Calculated properties

r2SCAN meta-GGA run on Bi1 F6 Ir1 [R3̄, rhombohedral] finished: net magnetic moment = 0.00 μB/atom
r2SCAN+rVV10 run on Fe2 Na1 O6 Os1 [R3, rhombohedral] finished: net magnetic moment = 0.70 μB/atom
r2SCAN meta-GGA run on Cd1 Cu1 Na1 S2 [P3m1, trigonal] finished: net magnetic moment = 0.00 μB/atom
r2SCAN meta-GGA run on CuAu2RhO4 [P2/m] finished: net magnetic moment = 0.00 μB/atom